Simulation summary

We ran LDA on the point defect v$_{\mathrm{Ge}}$[0] (3-fold site) in Ni$_{2}$Zr$_{3}$Ge$_{4}$ in C2/m, #12 (27-atom simulation cell) and found that its DOS near E$_{F}$ (about ±0.4 eV) is 0.556 states/eV per atom. We ran HSE06 on the point defect Nb$_{\mathrm{Sc}}$ in CaScPt$_{2}$Ga$_{2}$ in P$\bar{3}$m1, #164 (site fraction 1/6) and found that its DOS near E$_{F}$ (about ±0.4 eV) is 0.449 states/eV per atom. When the point defect Co$_{\mathrm{Ni}}$ (site 4 of 5) in NbNi$_{14}$Zn in P4/mmm, #123 (site fraction 1/28) is calculated with r²SCAN+rVV10, the DOS near E$_{F}$ (about ±0.4 eV) is 0.951 states/eV per atom, the spin polarization ratio near the Fermi energy is -67.17 %, the total magnetic moment per cell is 15.15 μB and the maximum atom-resolved spin moment is 1.670 μB. We ran r²SCAN+SOC on the point defect In$_{\mathrm{Zn}}$ (8-fold site) in BaMg$_{6}$Zn$_{4}$ in P$\bar{6}$m2, #187 (site fraction 1/12) and found that its DOS near E$_{F}$ (about ±0.4 eV) is 0.369 states/eV per atom. When a neutral Cr vacancy (site 1 of 2) in Cr2WMoC4 in Pmm2 (32-atom cell) is calculated with PBEsol, the DOS near E$_{F}$ (about ±0.4 eV) is 0.365 states/eV per atom. When the point defect Ti$_{\mathrm{Cr}}$ (6-fold site) in η-carbide Nb$_{3}$Cr$_{3}$C (site fraction 1/12) is calculated with r2SCAN (remark: doubtful: the average over energy may be far from the value at the Fermi level itself, and can even change the other way), the DOS near E$_{F}$ (about ±0.4 eV) is 0.690 states/eV per atom. We ran mBEEF on Y$_{8}$SnSb$_{3}$Te$_{4}$ in R$\bar{3}$m, #166 and found that its DOS near E$_{F}$ (about ±0.4 eV) is 0.336 states/eV per atom. When a neutral Br vacancy (site 2 of 3) in La4Br5Cl in C2/m (30-atom cell) is calculated with r²SCAN+SOC, the DOS near E$_{F}$ (about ±0.4 eV) is 0.530 states/eV per atom. When the point defect Mg$_{\mathrm{Ag}}$ in Y$_{5}$Rh$_{2}$Ag in Fmmm, #69 (site fraction 1/4) is calculated with r²SCAN+SOC, the DOS near E$_{F}$ (about ±0.4 eV) is 0.862 states/eV per atom. We ran LDA on In$_{5}$Sn$_{6}$ in C2/m, #12 and found that its DOS near E$_{F}$ (about ±0.4 eV) is 0.485 states/eV per atom. When the point defect Rh$_{\mathrm{i}}$[0] in RuRhAl$_{12}$ in Amm2, #38 (28-atom simulation cell) is calculated with r2SCAN, the DOS near E$_{F}$ (about ±0.4 eV) is 0.306 states/eV per atom. We ran PBEsol on MoPt$_{2}$Ge$_{3}$ in Pmc2$_{1}$, #26 and found that its DOS near E$_{F}$ (about ±0.4 eV) is 0.255 states/eV per atom. We ran LDA on BaSrAu$_{3}$ in Amm2, #38 and found that its DOS near E$_{F}$ (about ±0.4 eV) is 0.428 states/eV per atom. When Fe$_{2}$Co$_{5}$Si in Pbam, #55 is calculated with PBEsol, the DOS near E$_{F}$ (about ±0.4 eV) is 0.864 states/eV per atom, the spin polarization ratio near the Fermi energy is -8.93 % and the maximum atom-resolved spin moment is 2.586 μB. We ran BEEF-vdW on Ag substituting for Sc in Sc2C in P-3m1 (5.56% Ag) and found that its DOS near E$_{F}$ (about ±0.4 eV) is 0.747 states/eV per atom. We ran r²SCAN+D3(BJ) on the point defect Ge$_{\mathrm{P}}$[0] in AuGeP$_{2}$ in I$\bar{4}$2d, #122 (32-atom simulation cell) and found that its DOS near E$_{F}$ (about ±0.4 eV) is 0.380 states/eV per atom. When the point defect v$_{\mathrm{Sb}}$[0] in Ba$_{7}$BiSb$_{2}$O$_{2}$ in I4/mmm, #139 (24-atom simulation cell) is calculated with r²SCAN+D3(BJ) (remark: doubtful), the DOS near E$_{F}$ (about ±0.4 eV) is 0.553 states/eV per atom. We ran PBEsol on Sn substituting for Ga in Ca2GaAl2 in C2/m (1 in 6) and found that its DOS near E$_{F}$ (about ±0.4 eV) is 0.469 states/eV per atom. When Cu substituting for Ni (site 1 of 5) in Fe3CoNi12 in P4/mmm (8.33% Cu) is calculated with HSE06, the DOS near E$_{F}$ (about ±0.4 eV) is 0.253 states/eV per atom, the spin polarization ratio near the Fermi energy is -11.53 %, the total magnetic moment per cell is 21.24 μB and the maximum atom-resolved spin moment is 3.538 μB. We ran vdW-DF3-opt1 on Sr$_{2}$CaIr in Pnma, #62 and found that its DOS near E$_{F}$ (about ±0.4 eV) is 0.548 states/eV per atom. We ran PBEsol on the point defect Ge$_{\mathrm{Au}}$ in L10 AuCu in P4/mmm, #123 (Ge doping level: 12.5%) and found that its DOS near E$_{F}$ (about ±0.4 eV) is 0.317 states/eV per atom. When the point defect Mn$_{\mathrm{Fe}}$ in A-site-ordered perovskite YFe$_{4}$Cu$_{3}$O$_{12}$ (site fraction 1/8) is calculated with r2SCAN (remark: doubtful), the DOS near E$_{F}$ (about ±0.4 eV) is 0.144 states/eV per atom, the spin polarization ratio near the Fermi energy is -0.85 %, the total magnetic moment per cell is 26.92 μB and the maximum atom-resolved spin moment is 3.786 μB. When the point defect B$_{\mathrm{i}}$[0] in Ti$_{3}$MoSi$_{4}$ in Cmc2$_{1}$, #36 (32-atom simulation cell) is calculated with PBEsol, the DOS near E$_{F}$ (about ±0.4 eV) is 0.562 states/eV per atom. When the point defect Sb$_{\mathrm{Sn}}$ in Chevrel-phase Mo$_{6}$SnSe$_{8}$ (site fraction 1/4) is calculated with GFN1-xTB (tight binding), the DOS near E$_{F}$ (about ±0.4 eV) is 0.771 states/eV per atom. When the point defect v$_{\mathrm{Ca}}$[0] (11-fold site) in Ca$_{2}$PtGe$_{2}$ in C2/m, #12 (30-atom simulation cell) is calculated with PBEsol, the DOS near E$_{F}$ (about ±0.4 eV) is 0.475 states/eV per atom. When the point defect Ag$_{\mathrm{Mg}}$ in MgLaSn in P6$_{3}$/mmc, #194 (site fraction 1/12) is calculated with r²SCAN+SOC, the DOS near E$_{F}$ (about ±0.4 eV) is 0.505 states/eV per atom. We ran r2SCAN on the point defect La$_{\mathrm{Ga}}$[0] (site 3 of 3) in La$_{2}$Pd$_{3}$Ga$_{4}$Sn in P$\bar{4}$m2, #115 (30-atom simulation cell) and found that its DOS near E$_{F}$ (about ±0.4 eV) is 0.485 states/eV per atom. We ran optB88-vdW on the point defect v$_{\mathrm{Ag}}$[0] (next to 4 Ag, 5 Hf and 1 Pd) in Hf$_{2}$PdAg$_{3}$ in P4mm, #99 (24-atom simulation cell) and found that its DOS near E$_{F}$ (about ±0.4 eV) is 0.474 states/eV per atom. We ran OFR2 on VWPd$_{4}$ in P4/mmm, #123 and found that its DOS near E$_{F}$ (about ±0.4 eV) is 0.861 states/eV per atom. When Ti$_{3}$Au$_{3}$Zn$_{3}$Al$_{2}$Ga in P$\bar{1}$, #2 is calculated with PBEsol, the DOS near E$_{F}$ (about ±0.4 eV) is 0.591 states/eV per atom, the Hill-averaged shear modulus G$_{H}$ is 63.50 GPa, the Young's modulus (Voigt–Reuss–Hill average) is 164.8 GPa, the highest zone-center phonon frequency of the computed cell is 335.5 cm^-1, the TiAuZnGa–TiAuZnAl mixing energy (Pmmm endmembers as reference) is 0.145 meV atom⁻¹ and the Poisson's ratio (Hill) is 0.297. We ran HSE06 on the point defect Cd$_{\mathrm{Ag}}$ in Sr$_{2}$YAg$_{2}$ in P4/mbm, #127 (site fraction 1/12) and found that its DOS near E$_{F}$ (about ±0.4 eV) is 0.710 states/eV per atom. When a neutral Mo-on-Ir antisite in MoIrSi in Pnma (24-atom cell) is calculated with r²SCAN-L, the DOS near E$_{F}$ (about ±0.4 eV) is 0.662 states/eV per atom.